Calculated properties

When an O atom (bonded to 1 In, 1 Ga and 1 Zn; 3.19 Å from the defect) at an O vacancy holding one H (charge -1; as H on metal; the missing O was bonded to 1 In, 1 Ga and 2 Zn; nearest metals Ga at 2.0 Å, In at 2.1 Å, Zn at 2.3 Å, Zn at 2.4 Å and In at 3.6 Å) in amorphous form of InGaZnO4 is calculated with DFT (r2SCAN) (remark: not checked against measurements; a learned potential made the glass; it may ionize in a larger cell; metals trap two of the electrons, and in HSE06 such forms are almost never as stable as charge +1; without the cell's charged background, about 0.2 eV higher per unit of positive charge; with the core hole its sign may differ), the O 1s binding energy shift in the initial-state approximation, relative to the O mean in the pristine film is -0.52 eV and the initial-state O 1s core-level binding energy shift relative to the same atom in the defect-free structure is 0.07 eV.
We ran DFT (r2SCAN) on an O atom (of a hydroxyl; neighbours In at 2.20 Å (which has 6 O), In at 2.23 Å (6 O), In at 2.27 Å (5 O); H at 0.999 Å; 1.0 Å from the defect) at interstitial H (charge +1; as a hydroxyl; nearest metals In at 2.6 Å, In at 2.6 Å, In at 2.7 Å, Ga at 2.8 Å and Ga at 2.9 Å) in amorphous indium gallium zinc oxide with an atomic ratio of In:Ga:Zn = 3:1:2 (remark: not checked against measurements; a learned potential made the glass; without the cell's charged background, about 0.2 eV higher per unit of positive charge; with the core hole its sign may differ) and found that its O 1s binding energy shift in the initial-state approximation, relative to the O mean in the pristine film is 0.78 eV and its initial-state O 1s core-level binding energy shift relative to the same atom in the defect-free structure is 1.46 eV.